1. corundum-type dicobalt trioxide: DFT (r2SCAN) calculated electronic band gap 1.27 eV [measured: Co2O3 (phase not stated): band gap = 1.8 eV (approximate value)]
2. CoFeF5 [P-1, no. 2]: r2SCAN+U magnetic moment per atom 0.00 μB/atom
3. Cs4AgAu3 [Im-3m, no. 229], (110) slab: DFT (r2SCAN) surface energy 0.18 J m⁻²
4. SnNbO3F [P2_1/c, no. 14]: hybrid DFT (HSE06) calculated electronic band gap 2.84 eV